We ran r2SCAN on the (0001) surface of Pd2PTe3 (P-3m1) and found that its r2SCAN molecular adsorption energy of H₂S is -0.13 eV.

When a Pd₃As₄P₂(010) slab (Pca2₁) is calculated with r2SCAN, the r2SCAN molecular adsorption energy of H₂S is -0.16 eV.